{"formula": "intermetallic CaSmAl4", "sg": "F-43m", "xc": "DFT-r2SCAN", "ΔHf [eV/atom]": -0.5}
{"formula": "magnesium mercury sulfide (Mg4HgS5)", "sg": "R3m", "xc": "r2SCAN+rVV10", "largest principal value of the r2SCAN BTE lattice thermal conductivity tensor at 300 K [W m⁻¹ K⁻¹]": 8.05, "gain in phonon thermal conductivity at 300 K on removing isotope scattering (r2SCAN with a dispersion correction) [%]": 3.4}